Simulation summary

We ran r2SCAN+rVV10 on the reaction [C5H9O2]* + Hf(NMe2)4 → NMe2* + [C5H9O2]Hf(NMe2)3* (Hf(NMe2)4 = tetrakis(dimethylamido)hafnium) at a full inhibitor layer of pivalic acid (bound by tBuCOOH → C5H9O2* + ½ H2; 3.8 per nm²) on pristine Ru(0001) (surface cell area 1.57 nm²) (remark: not checked against measurements; a chelated product may be lower; a product has no bond to the surface, and might desorb) and found that its reaction energy to the adsorbed products, relative to the separated reactants is -0.91 eV.